Simulation summary

- an SnS-type monolayer of SnS, at +4% biaxial strain, uniform polarization reversal at fixed lattice, s is the path length over all atoms: r2SCAN+rVV10 (remark: not checked against measurements) energy change from the start of the path to s = 0.2 Å 47.1 meV per 4-atom cell, energy change from the start of the path to s = 0.4 Å 122.0 meV per 4-atom cell, energy change from the start of the path to s = 0.61 Å 155.5 meV per 4-atom cell, energy change from the start of the path to s = 0.84 Å 128.4 meV per 4-atom cell, energy change from the start of the path to s = 1.07 Å 98.3 meV per 4-atom cell
- SnS-structured monolayer GeSe, at +4% strain along the zigzag axis with the other axis held, uniform polarization reversal at fixed lattice, s is the path length over all atoms: r2SCAN+rVV10 (remark: not checked against measurements) energy change from the start of the path to s = 0.2 Å 68.1 meV per 4-atom cell, energy change from the start of the path to s = 0.39 Å 226.3 meV per 4-atom cell, energy change from the start of the path to s = 0.64 Å 352.2 meV per 4-atom cell, energy change from the start of the path to s = 0.94 Å 244.6 meV per 4-atom cell, energy change from the start of the path to s = 1.17 Å 198.0 meV per 4-atom cell